Calculated properties

| Compound | Space group | Method | Birefringence (λ = 589 nm) | Refractive index at a wavelength of 589 nm | Theoretical offset of the absorption edge above E<sub>g</sub> [eV] |
|---|---|---|---|---|---|
| Ba3Ti3O6(BO3)2 | P-62m | an independent-particle absorption spectrum (r²SCAN, shifted to HSE06's gap) | 0.156 | 2.11 | 0.45 |